DFT results

crystal & space group & functional & V/N [Å^3/atom] \\
\hline
Al5As2P3 & Imm2, orthorhombic & hybrid DFT (HSE06) & 21 \\
Ca3GaO & Pm-3m, cubic & PET-OMAD-S (machine-learned potential) & 21 \\